Relaxed structures from a DFT study of the aqueous equilibrium [Pb(C2H3O2)(H2O)3]⁺ + C2H3O2⁻ ⇌ [Pb(C2H3O2)2(H2O)] + 2 H2O; ligand, in any protonation state: acetate

They can include metastable forms and fragments. Learned potentials proposed many of the starting structures.

A dissolved species (4 C, 8 H, 5 O and 1 Pb atoms, singlet), relaxed in B3LYP-D4 in a continuum of water:
18
pbc="F F F"
Pb -1.607 1.262 0.126
O 0.843 2.489 0.446
C 1.172 1.471 1.105
C 2.539 1.358 1.737
O 0.354 0.498 1.281
H 2.427 1.42 2.831
H 2.979 0.377 1.506
H 3.204 2.161 1.396
O -1.543 -1.019 -0.859
C -0.761 -0.73 -1.822
C -0.407 -1.803 -2.822
O -0.304 0.443 -1.956
H 0.496 -1.539 -3.387
H -1.248 -1.906 -3.528
H -0.275 -2.771 -2.317
O -2.51 -0.192 2.112
H -3.398 -0.537 1.921
H -1.959 -0.983 2.231

A dissolved species (4 C, 6 H, 4 O and 1 Pb atoms, singlet), relaxed in B3LYP-D4 in a continuum of water:
15
pbc="F F F"
Pb 2.385 0.017 0.523
O 0.551 -1.58 0.748
C 0.561 -1.978 -0.465
C -0.441 -3.018 -0.895
O 1.385 -1.492 -1.293
H -1.442 -2.557 -0.897
H -0.217 -3.397 -1.9
H -0.459 -3.844 -0.17
O 0.762 1.557 -0.463
C 0.259 1.951 0.642
C -0.815 3.008 0.62
O 0.672 1.476 1.74
H -1.351 3.05 1.576
H -1.516 2.823 -0.207
H -0.334 3.983 0.438

A dissolved species (4 C, 10 H, 6 O and 1 Pb atoms, singlet), relaxed in B3LYP-D4 in a continuum of water:
21
pbc="F F F"
Pb -0.693 -0.365 -1.414
O 1.581 -2.07 -0.972
C 1.7 -1.4 0.081
C 2.804 -1.693 1.072
O 0.888 -0.449 0.376
H 2.354 -2.112 1.987
H 3.315 -0.761 1.354
H 3.526 -2.411 0.663
O -0.929 2.035 -0.511
C -1.808 1.718 0.348
C -2.433 2.793 1.206
O -2.191 0.515 0.479
H -3.337 3.159 0.69
H -2.739 2.388 2.18
H -1.749 3.641 1.339
O -1.441 -2.584 -0.047
O 1.421 1.007 -2.438
H -0.744 -3.237 -0.223
H -2.247 -2.98 -0.413
H 1.5 0.85 -3.393
H 1.223 1.954 -2.363

A dissolved species (4 C, 12 H, 7 O and 1 Pb atoms, singlet), relaxed in B3LYP-D4 in a continuum of water:
24
pbc="F F F"
Pb -1.08 -0.9 0.904
O -1.239 0.86 -2.182
C -0.035 0.681 -1.846
C 1.064 1.156 -2.771
O 0.321 0.091 -0.773
H 0.766 2.081 -3.284
H 2.01 1.301 -2.232
H 1.219 0.379 -3.54
O 1.229 -0.905 2.048
C 1.109 0.267 2.522
C 2.242 0.856 3.332
O 0.072 0.963 2.302
H 2.794 0.071 3.866
H 2.939 1.348 2.633
H 1.872 1.614 4.036
O 0.21 -2.992 -0.184
O -2.482 -1.545 -1.54
O -2.494 1.337 0.227
H -3.437 1.114 0.211
H -3.428 -1.419 -1.369
H -0.308 -3.806 -0.075
H -2.2 1.28 -0.713
H -2.171 -0.679 -1.888
H 1.026 -3.152 0.317

A dissolved species with 12 outer waters (4 C, 32 H, 17 O and 1 Pb atoms, singlet), relaxed in B3LYP-D4 in a continuum of water:
54
pbc="F F F"
Pb -1.9 2.187 0.379
O 0.539 3.661 0.081
C 1.08 2.681 0.648
C 2.579 2.573 0.757
O 0.371 1.714 1.114
H 2.868 2.07 1.69
H 2.93 1.951 -0.082
H 3.051 3.56 0.684
O -1.627 -0.142 -0.472
C -0.949 0.111 -1.526
C -0.398 -1.029 -2.34
O -0.713 1.306 -1.853
H -0.249 -0.726 -3.384
H -1.049 -1.911 -2.28
H 0.583 -1.298 -1.914
O -2.463 1.177 2.604
H -2.802 0.243 2.588
H -1.62 1.124 3.122
O -3.215 -1.419 2.726
H -3.043 -1.916 1.892
H -4.107 -1.686 3.044
O -0.672 -1.823 3.866
H -1.612 -1.707 3.607
H -0.286 -2.306 3.095
O 1.213 2.268 -3.535
H 1.489 3.095 -3.078
H 0.502 1.893 -2.962
O 0.238 -3.035 1.535
H 0.736 -2.238 1.224
H -0.627 -2.986 1.074
O -2.296 -2.567 0.409
H -2.782 -3.083 -0.252
H -2.07 -1.701 -0.023
O 1.631 -0.796 0.904
H 1.17 0.067 0.946
H 2.246 -0.745 0.134
O 1.904 4.58 -2.113
H 1.452 5.363 -2.462
H 1.421 4.354 -1.282
O 0.002 0.852 3.768
H -0.115 -0.13 3.782
H 0.368 1.067 2.887
O -5.733 -2.149 3.626
H -6.324 -1.384 3.705
H -5.716 -2.534 4.517
O 3.033 0.234 -3.595
H 2.594 -0.46 -4.134
H 2.394 0.991 -3.574
O 3.49 -0.768 -1.123
H 3.774 -1.681 -1.279
H 3.296 -0.403 -2.028
O 1.774 -1.775 -5.098
H 1.248 -2.328 -4.5
H 2.393 -2.393 -5.518

A dissolved species with 12 outer waters (4 C, 34 H, 18 O and 1 Pb atoms, singlet), relaxed in B3LYP-D4 in a continuum of water:
57
pbc="F F F"
Pb -1.751 -0.655 -0.825
O 0.596 -2.204 -1.673
C 1.08 -1.766 -0.595
C 2.482 -2.116 -0.17
O 0.401 -1.008 0.178
H 2.431 -2.723 0.747
H 3.032 -1.196 0.075
H 3.008 -2.675 -0.953
O -1.878 1.473 0.592
C -2.258 0.934 1.676
C -2.429 1.783 2.908
O -2.446 -0.32 1.734
H -2.79 2.786 2.645
H -3.102 1.303 3.63
H -1.436 1.892 3.376
O -1.957 -3.085 0.336
O -0.18 1.063 -2.034
H -1.905 -3.688 -0.44
H -2.878 -3.078 0.682
H 0.26 0.633 -2.808
H -0.395 1.991 -2.282
O 3.705 0.25 -2.703
H 4.246 0.871 -3.213
H 3.324 0.786 -1.969
O 1.091 0.11 2.56
H 0.922 -0.311 1.684
H 0.421 -0.31 3.141
O -4.32 -2.358 1.558
H -4.526 -2.764 2.413
H -3.787 -1.562 1.773
O 1.243 -0.475 -3.806
H 1.028 -1.214 -3.2
H 2.15 -0.208 -3.524
O -0.603 3.86 0.479
H -0.488 3.955 -0.491
H -1.143 3.038 0.562
O 2.378 3.952 -2.438
H 2.79 3.708 -3.281
H 2.438 3.138 -1.875
O -0.34 3.793 -2.339
H -0.822 4.356 -2.962
H 0.624 3.954 -2.506
O 1.647 2.649 1.619
H 0.843 3.105 1.274
H 1.33 1.818 2.044
O -1.133 -4.376 -1.939
H -0.487 -3.636 -1.945
H -1.659 -4.255 -2.744
O -0.942 -1.422 3.822
H -1.593 -1.061 3.184
H -0.64 -2.254 3.388
O 2.268 1.712 -0.873
H 2.146 2.02 0.061
H 1.372 1.423 -1.166
O -0.163 -3.638 2.324
H -0.81 -3.497 1.589
H -0.393 -4.501 2.699

A dissolved species with 12 outer waters (4 C, 36 H, 19 O and 1 Pb atoms, singlet), relaxed in B3LYP-D4 in a continuum of water:
60
pbc="F F F"
Pb -0.753 -0.041 -0.193
O -0.83 0.602 -2.945
C 0.007 -0.324 -3.093
C 0.629 -0.597 -4.44
O 0.388 -1.042 -2.102
H 0.059 -0.118 -5.245
H 0.709 -1.679 -4.614
H 1.653 -0.187 -4.433
O -4.065 -0.925 -0.288
C -3.434 -2.013 -0.334
C -4.161 -3.319 -0.096
O -2.177 -2.081 -0.554
H -5.249 -3.186 -0.134
H -3.88 -3.693 0.903
H -3.842 -4.073 -0.83
O -2.98 3.067 -0.318
O 1.391 1.549 -0.419
O 0.782 -1.672 0.948
H -2.024 3.295 -0.321
H -3.109 2.417 -1.05
H 0.906 2.405 -0.475
H 1.731 1.51 0.51
H 0.355 -2.566 0.866
H 0.733 -1.4 1.902
O -1.291 1.232 3.275
H -0.785 2.018 2.975
H -2.04 1.131 2.638
O -3.457 1.122 1.581
H -3.644 0.362 0.991
H -3.287 1.869 0.955
O 3.748 0.83 -1.67
H 2.881 1.167 -1.347
H 3.553 -0.1 -1.938
O 3.045 -1.83 -2.15
H 2.078 -1.644 -2.151
H 3.244 -2.075 -1.216
O 3.486 -2.231 0.58
H 2.54 -2.03 0.762
H 3.956 -1.389 0.766
O -0.261 3.744 -0.159
H -0.037 4.632 -0.476
H -0.039 3.739 0.805
O 0.431 3.299 2.44
H 0.627 4.001 3.079
H 1.249 2.755 2.378
O -0.52 -3.968 0.372
H -1.244 -3.398 0.003
H -0.926 -4.455 1.105
O 2.391 1.357 2.146
H 1.941 0.617 2.61
H 3.258 1.014 1.825
O 4.608 0.334 0.869
H 5.54 0.546 1.025
H 4.421 0.573 -0.078
O 0.724 -0.52 3.351
H -0.085 0.065 3.376
H 0.805 -0.927 4.226
O -3.484 1.054 -2.159
H -3.664 0.337 -1.506
H -2.603 0.838 -2.526
